- Ti2Ta3Nb2C7 (R3m, No. 160): MACE-MPA-0 (machine-learned potential) elastic constant C44 228.3 GPa, Poisson's ratio (Hill average) 0.242
- HfTa2C3 (I4/mmm, No. 139): MACE-MPA-0 (machine-learned potential) elastic constant C44 206.8 GPa, Poisson's ratio (Hill average) 0.225, longitudinal speed of sound in a polycrystal 6.872 km/s, transverse speed of sound in a polycrystal 4.093 km/s, elastic Debye temperature 596.4 K